Simulation summary

r2SCAN+rVV10 gives CsCuCl2 (P3_221) a formation energy of -1.5 eV/atom.
r2SCAN+rVV10 gives InBF4 (indium(I) tetrafluoroborate) (I4_1/amd) a formation energy of -2.7 eV/atom.
r2SCAN predicts that Ni2ZnGeSi (P3m1) has a formation energy of -0.3 eV/atom.
HSE06 gives K2BeS2 (Ibam) a formation energy of -1.2 eV/atom.
r2SCAN+U predicts that VO (vanadium monoxide) (Cmcm) has a formation energy of -2.1 eV/atom. As measured, VO (face-centred cubic, Fm-3m) has a formation enthalpy of -431.8 kJ/mol (298 K).
PBE predicts that SrB2OF6 (C2/c) has a formation energy of -3.1 eV/atom.
r2SCAN predicts that K2NpO4 (I4/mmm) has a formation energy of -2.7 eV/atom. In experiments on K2NpO4 (phase not stated), the formation enthalpy is -1784.3 kJ/mol (298.15 K).
r2SCAN gives ordered CuIn0.5Al0.5S2 (I-4) a formation energy of -0.8 eV/atom.
r2SCAN+rVV10 gives arsenopyrite-type rhodium diphosphide a formation energy of -0.7 eV/atom.
r2SCAN predicts that GdCu3Ga2 (Cmmm) has a formation energy of -0.4 eV/atom.
r2SCAN+U gives Fe5O7 (Cm) a formation energy of -1.5 eV/atom.
PBE gives Sc2PdIn (Fm-3m) a formation energy of -0.6 eV/atom.
r2SCAN predicts that LaAgBiSb (P4/nmm) has a formation energy of -0.8 eV/atom.
r2SCAN gives NaRhF6 (I-4m2) a formation energy of -1.9 eV/atom.
r2SCAN predicts that Ba3Lu4O9 (R32) has a formation energy of -3.5 eV/atom.
r2SCAN+rVV10 predicts that Tl2Cu3Pd2PtO8 (C2/c) has a formation energy of -0.7 eV/atom.
r2SCAN+rVV10 predicts that CaPbF6 (calcium hexafluoroplumbate) (P4_2/m) has a formation energy of -3.0 eV/atom.
r2SCAN predicts that VFeAs2 (P2_1/m) has a formation energy of -0.3 eV/atom.
r2SCAN predicts that YbAgSb (P6_3mc) has a formation energy of -0.8 eV/atom.
r2SCAN gives CdAsO2F (P4/nmm) a formation energy of -1.5 eV/atom.
r2SCAN+U gives LiNi4O4F (C2/m) a formation energy of -1.6 eV/atom.
r2SCAN+rVV10 gives Ag6V2F9 (P3) a formation energy of -2.0 eV/atom.
r2SCAN+rVV10 gives (NH4)2HPO4 (P21/c) a formation energy of -1.1 eV/atom. Experimentally, it has a formation enthalpy of -1566.9 kJ/mol (298 K).
r2SCAN gives Mn3Ni2Al (P4/mmm) a formation energy of -0.3 eV/atom.